TaNbPtAu (P4mm, No. 99) by DFT-r2SCAN => tantalum 5d density of states at the Fermi energy per eV per tantalum atom 1.09, niobium 4d density of states at the Fermi energy per eV per niobium atom 2.05, platinum 5d density of states at the Fermi energy per eV per platinum atom 0.30, gold 5d density of states at the Fermi energy per eV per gold atom 0.20
Sc<sub>2</sub>Pd<sub>8</sub>Te (P4/mmm, No. 123) by DFT-r2SCAN => scandium 3d density of states at the Fermi energy per eV per scandium atom 0.17, palladium 4d density of states at the Fermi energy per eV per palladium atom 0.16, tellurium 5s density of states at the Fermi energy per eV per tellurium atom 0.025, tellurium 5p density of states at the Fermi energy per eV per tellurium atom 0.58
Sr<sub>2</sub>ScPt<sub>4</sub>Al<sub>3</sub> (P-4m2, No. 115) by DFT-r2SCAN => strontium 4d density of states at the Fermi energy per eV per strontium atom 0.41, scandium 3d density of states at the Fermi energy per eV per scandium atom 0.69, platinum 5d density of states at the Fermi energy per eV per platinum atom 0.26, aluminum 3p density of states at the Fermi energy per eV per aluminum atom 0.50
Y2MnC2 (Pnma) by DFT-r2SCAN => yttrium 4d density of states at the Fermi energy per eV per yttrium atom 0.29, manganese 3d density of states at the Fermi energy per eV per manganese atom 0.37, carbon 2p density of states at the Fermi energy per eV per carbon atom 0.094
CoNi<sub>4</sub>Zn<sub>5</sub> (P4/mmm, No. 123) by DFT-r2SCAN => cobalt 3d density of states at the Fermi energy per eV per cobalt atom 0.51, nickel 3d density of states at the Fermi energy per eV per nickel atom 0.33, zinc 3d density of states at the Fermi energy per eV per zinc atom 0.010
Au<sub>3</sub>Zn<sub>13</sub> (Amm2, No. 38) by DFT-r2SCAN => gold 5d density of states at the Fermi energy per eV per gold atom 0.077, zinc 3d density of states at the Fermi energy per eV per zinc atom 0.010
ScW<sub>6</sub>Mo<sub>5</sub> (Immm, No. 71) by DFT-r2SCAN => scandium 3d density of states at the Fermi energy per eV per scandium atom 0.47, tungsten 5d density of states at the Fermi energy per eV per tungsten atom 0.48, molybdenum 4d density of states at the Fermi energy per eV per molybdenum atom 0.33
Ni<sub>2</sub>Zn<sub>3</sub> (R-3m, No. 166) by DFT-r2SCAN => nickel 3d density of states at the Fermi energy per eV per nickel atom 0.39, zinc 3d density of states at the Fermi energy per eV per zinc atom 0.008
Zr<sub>3</sub>Pd<sub>2</sub>PtIn<sub>3</sub> (P-62m, No. 189) by DFT-r2SCAN => zirconium 4d density of states at the Fermi energy per eV per zirconium atom 0.61, palladium 4d density of states at the Fermi energy per eV per palladium atom 0.16, platinum 5d density of states at the Fermi energy per eV per platinum atom 0.098, indium 5s density of states at the Fermi energy per eV per indium atom 0.013, indium 5p density of states at the Fermi energy per eV per indium atom 0.12
ordered LiHg<sub>0.5</sub>Zn<sub>0.5</sub>F<sub>4</sub> (C2/m, No. 12) by DFT-r2SCAN => mercury 5d density of states at the Fermi energy per eV per mercury atom 0.49, zinc 3d density of states at the Fermi energy per eV per zinc atom 0.42, fluorine 2p density of states at the Fermi energy per eV per fluorine atom 0.25
ZrPdPtIn (F-43m, No. 216) by DFT-r2SCAN => zirconium 4d density of states at the Fermi energy per eV per zirconium atom 0.96, palladium 4d density of states at the Fermi energy per eV per palladium atom 0.37, platinum 5d density of states at the Fermi energy per eV per platinum atom 0.34, indium 5s density of states at the Fermi energy per eV per indium atom 0.034, indium 5p density of states at the Fermi energy per eV per indium atom 0.43
La4AsSe3 (Pm-3m) by r2SCAN+rVV10 => lanthanum 5d density of states at the Fermi energy per eV per lanthanum atom 0.69, lanthanum 4f density of states at the Fermi energy per eV per lanthanum atom 0.17, arsenic 4s density of states at the Fermi energy per eV per arsenic atom 0.003, arsenic 4p density of states at the Fermi energy per eV per arsenic atom 0.099, selenium 4p density of states at the Fermi energy per eV per selenium atom 0.057
Sc<sub>2</sub>ZrP<sub>2</sub> (P4/mbm, No. 127) by DFT-r2SCAN => scandium 3d density of states at the Fermi energy per eV per scandium atom 0.76, zirconium 4d density of states at the Fermi energy per eV per zirconium atom 1.00, phosphorus 3p density of states at the Fermi energy per eV per phosphorus atom 0.067
Ta<sub>2</sub>V<sub>2</sub>C<sub>3</sub> (C2/m, No. 12) by DFT-r2SCAN => tantalum 5d density of states at the Fermi energy per eV per tantalum atom 0.43, vanadium 3d density of states at the Fermi energy per eV per vanadium atom 1.12, carbon 2p density of states at the Fermi energy per eV per carbon atom 0.094
LaMg<sub>5</sub>Sb<sub>4</sub> (P-3m1, No. 164) by r2SCAN+rVV10 => lanthanum 5d density of states at the Fermi energy per eV per lanthanum atom 1.09, lanthanum 4f density of states at the Fermi energy per eV per lanthanum atom 0.15, antimony 5s density of states at the Fermi energy per eV per antimony atom 0.012, antimony 5p density of states at the Fermi energy per eV per antimony atom 0.070
Sr<sub>2</sub>CuIn<sub>7</sub> (P-4m2, No. 115) by DFT-r2SCAN => strontium 4d density of states at the Fermi energy per eV per strontium atom 0.25, copper 3d density of states at the Fermi energy per eV per copper atom 0.080, indium 5s density of states at the Fermi energy per eV per indium atom 0.040, indium 5p density of states at the Fermi energy per eV per indium atom 0.22
Mn2Pd8S (P4/mmm) by DFT-r2SCAN => manganese 3d density of states at the Fermi energy per eV per manganese atom 0.17, palladium 4d density of states at the Fermi energy per eV per palladium atom 0.37, sulfur 3p density of states at the Fermi energy per eV per sulfur atom 0.46
TaV<sub>3</sub>Te<sub>8</sub> (R-3m, No. 166) by r2SCAN+rVV10 => tantalum 5d density of states at the Fermi energy per eV per tantalum atom 0.35, vanadium 3d density of states at the Fermi energy per eV per vanadium atom 1.34, tellurium 5s density of states at the Fermi energy per eV per tellurium atom 0.003, tellurium 5p density of states at the Fermi energy per eV per tellurium atom 0.21
La<sub>3</sub>BC<sub>2</sub>F<sub>2</sub> (Pnma, No. 62) by DFT-r2SCAN => lanthanum 5d density of states at the Fermi energy per eV per lanthanum atom 0.29, lanthanum 4f density of states at the Fermi energy per eV per lanthanum atom 0.045, boron 2p density of states at the Fermi energy per eV per boron atom 0.17, carbon 2p density of states at the Fermi energy per eV per carbon atom 0.092, fluorine 2p density of states at the Fermi energy per eV per fluorine atom 0.011
TaMo3 (Imma) by DFT-r2SCAN => tantalum 5d density of states at the Fermi energy per eV per tantalum atom 0.27, molybdenum 4d density of states at the Fermi energy per eV per molybdenum atom 0.34
BaMg<sub>4</sub>Ge<sub>3</sub> (P4/mmm, No. 123) by DFT-r2SCAN => barium 5d density of states at the Fermi energy per eV per barium atom 0.077, germanium 4s density of states at the Fermi energy per eV per germanium atom 0.005, germanium 4p density of states at the Fermi energy per eV per germanium atom 0.13
NaNp2F8 (C2/m) by r2SCAN+U => neptunium 6d density of states at the Fermi energy per eV per neptunium atom 0.070, neptunium 5f density of states at the Fermi energy per eV per neptunium atom 4.01, fluorine 2p density of states at the Fermi energy per eV per fluorine atom 0.059
Ba3Ca2Ag4 (C2/m) by DFT-r2SCAN => barium 5d density of states at the Fermi energy per eV per barium atom 1.00, calcium 3d density of states at the Fermi energy per eV per calcium atom 0.53, silver 4d density of states at the Fermi energy per eV per silver atom 0.026
Pd<sub>5</sub>Pt<sub>2</sub>Al (Pbam, No. 55) by DFT-r2SCAN => palladium 4d density of states at the Fermi energy per eV per palladium atom 1.12, platinum 5d density of states at the Fermi energy per eV per platinum atom 1.22, aluminum 3p density of states at the Fermi energy per eV per aluminum atom 0.14
Ca<sub>2</sub>AgGa<sub>4</sub>Al<sub>3</sub> (P-4m2, No. 115) by DFT-r2SCAN => calcium 3d density of states at the Fermi energy per eV per calcium atom 0.21, silver 4d density of states at the Fermi energy per eV per silver atom 0.062, gallium 4s density of states at the Fermi energy per eV per gallium atom 0.043, gallium 4p density of states at the Fermi energy per eV per gallium atom 0.25, aluminum 3p density of states at the Fermi energy per eV per aluminum atom 0.14
Y2CuAu4Al3 (P-4m2) by DFT-r2SCAN => yttrium 4d density of states at the Fermi energy per eV per yttrium atom 1.06, copper 3d density of states at the Fermi energy per eV per copper atom 0.15, gold 5d density of states at the Fermi energy per eV per gold atom 0.10, aluminum 3p density of states at the Fermi energy per eV per aluminum atom 0.55
Eu<sub>2</sub>TlIn<sub>3</sub> (P3m1, No. 156) by DFT-r2SCAN => europium 5d density of states at the Fermi energy per eV per europium atom 0.16, europium 4f density of states at the Fermi energy per eV per europium atom 0.13, thallium 6s density of states at the Fermi energy per eV per thallium atom 0.014, thallium 6p density of states at the Fermi energy per eV per thallium atom 0.072, indium 5s density of states at the Fermi energy per eV per indium atom 0.014, indium 5p density of states at the Fermi energy per eV per indium atom 0.075
SrNiZn<sub>2</sub> (Cmcm, No. 63) by DFT-r2SCAN => strontium 4d density of states at the Fermi energy per eV per strontium atom 0.67, nickel 3d density of states at the Fermi energy per eV per nickel atom 0.53, zinc 3d density of states at the Fermi energy per eV per zinc atom 0.010
Zr<sub>2</sub>FeNi<sub>3</sub> (R-3m, No. 166) by DFT-r2SCAN => zirconium 4d density of states at the Fermi energy per eV per zirconium atom 1.11, iron 3d density of states at the Fermi energy per eV per iron atom 0.63, nickel 3d density of states at the Fermi energy per eV per nickel atom 0.69
YV6Sn2Ge4 (P6/mmm) by DFT-r2SCAN => yttrium 4d density of states at the Fermi energy per eV per yttrium atom 0.10, vanadium 3d density of states at the Fermi energy per eV per vanadium atom 0.48, tin 5s density of states at the Fermi energy per eV per tin atom 0.009, tin 5p density of states at the Fermi energy per eV per tin atom 0.092, germanium 4s density of states at the Fermi energy per eV per germanium atom 0.005, germanium 4p density of states at the Fermi energy per eV per germanium atom 0.037
tetragonal Y₂ZrInO (P4/mmm) by DFT-r2SCAN => yttrium 4d density of states at the Fermi energy per eV per yttrium atom 0.63, zirconium 4d density of states at the Fermi energy per eV per zirconium atom 0.92, indium 5s density of states at the Fermi energy per eV per indium atom 0.014, indium 5p density of states at the Fermi energy per eV per indium atom 0.11, oxygen 2p density of states at the Fermi energy per eV per oxygen atom 0.043
MgZn<sub>4</sub>Al (Immm, No. 71) by DFT-r2SCAN => zinc 3d density of states at the Fermi energy per eV per zinc atom 0.008, aluminum 3p density of states at the Fermi energy per eV per aluminum atom 0.29